* GeGaBiS (space group P3m1): r²SCAN+D3(BJ) V/N 26.5 A^3/atom
* Mn2TiS4 (space group Cm): GAM average DOS within approximately ±0.2 eV of the Fermi level 0.508 states/eV per atom, spin polarization near the Fermi level 5.39 %, max. atomic spin moment ms 3.450 μ_B
* SrSc2FeO6 (space group R-3), neutral Sc vacancy, 30-atom cell, from the pure elements: hybrid DFT (HSE06) (remark: doubtful: it includes the strain energy of another functional's geometry) defect formation enthalpy ΔHf 8.22 eV
* Pb2SeTe (space group Pmmn), (100) facet, slab thickness = 17.7 Å: TASK CBM depth below vacuum 3.15 eV